monoclinic MnSi17N24 [Pm]
functional: DFT-r2SCAN
bulk modulus: 247 GPa

trigonal AgIn11(PF6)12 [P-3m1]
functional: DFT-r2SCAN
magnetic moment: 0.00 μB per atom